Simulation summary

formula; symmetry; functional; result
Rb2CuFeO4; I-4, #82; GGA-PBE; net magnetization 0.4 Bohr magnetons per atom
Sr2C3ON4(CO3); P1; HSE06 hybrid DFT; computed electronic band gap 3.5 eV